SiHI2 adsorbed on Si-terminated MnP-type RhSi(011) (axes b < a < c) precovered with 10.1 F per nm² (1.58 nm² of surface per periodic cell) was studied in r²SCAN+rVV10//rev-vdW-DF2 (remark: the same calculation in rev-vdW-DF2 missed its lab check on clean surfaces; the surface itself rearranges; the layer rearranges into a lower form than its reference; the layer has a lower arrangement that the search missed; may include a further rebuilding of the surface), where its formation energy (against HI(g), SiH4(g) and H2(g)) equals -3.79 eV.
Within rev-vdW-DF2 on r²SCAN+rVV10 geometries, the reaction B-O + HBr → B-Br + H-O of one molecule with one B-O bond in borophosphosilicate glass with three B and two P to 14 Si (modelled as Si28B6P4O75) (at one 1.38 Å bond picked for a low transition state, with the attacked B bonded to 3 O, and the leaving O to 1 B and 1 Si at an angle of 127° to the bond) (remark: the same calculation in r2SCAN+rVV10 missed its lab check on reaction energies; the glass is a bond-switching model) is found to have a reaction energy (from the free gas and the empty glass, negative if favourable) of 0.13 eV.
An In atom (bonded to 6 O; 3.63 Å from the defect) at an O vacancy (charge +2; the missing O was bonded to 2 In and 1 Ga; nearest metals In at 2.1 Å, In at 2.4 Å, Ga at 2.8 Å, Ga at 3.1 Å and Zn at 3.3 Å) in amorphous In-Ga-Zn oxide (In:Ga:Zn = 2:3:1) was studied in LAK on r²SCAN geometries (remark: such values missed their lab check, which had only other elements; a learned potential made the glass; includes a lasting rearrangement of the glass), where its quadrupole coupling C_Q of ¹¹⁵In equals 314 MHz.
Within LAK ΔSCF on r²SCAN geometries, a Zn atom (neighbours O at 1.86, 1.89 and 1.94 Å; nearest metal Zn at 3.04 Å; 2.13 Å from the defect) at an O vacancy (charge +2; the missing O was bonded to 1 In and 3 Zn; nearest metals Zn at 2.1 Å, Zn at 2.1 Å, In at 2.5 Å, Zn at 2.8 Å and In at 3.3 Å) in amorphous In-Zn-O with In:Zn = 1:3 (remark: not checked against measurements; a learned potential made the glass; without the cell's charged background, about 0.2 eV higher per unit of positive charge) is found to have a core-level Zn 2p binding-energy shift (relative to its element's mean in the defect-free film) of 0.90 eV.